orthorhombic TiHfSi2O8 (space group Immm, #71); DFT-PBE; mean nearest-neighbour (NN) distance of hafnium for a coordination number of 6: 2.057 Å
monoclinic HfCd2SiO6 (space group Cm, #8); DFT-PBEsol; mean nearest-neighbour (NN) distance of hafnium for a coordination number of 6: 2.095 Å; mean nearest-neighbour (NN) distance of silicon for a coordination number of 6: 1.875 Å
orthorhombic Hf3SiO8 (space group Immm, #71); DFT-PBEsol; mean nearest-neighbour (NN) distance of hafnium for a coordination number of 6: 2.068 Å
monoclinic HfCl4 (space group P2/c, #13); r2SCAN+D3(BJ); mean nearest-neighbour (NN) distance of hafnium for a coordination number of 6: 2.468 Å
HfZrSn2S4Se4 (space group C2/m); PBE+D3(BJ); mean nearest-neighbour (NN) distance of hafnium for a coordination number of 6: 2.636 Å; mean nearest-neighbour (NN) distance of zirconium for a coordination number of 6: 2.655 Å
Hf2Sn2S5Se3 (space group Pm); r2SCAN+D3(BJ); mean nearest-neighbour (NN) distance of hafnium for a coordination number of 6: 2.595 Å
monoclinic NbHf2TiO8 (space group C2/m, #12); DFT-PBE; mean nearest-neighbour (NN) distance of hafnium for a coordination number of 6: 2.085 Å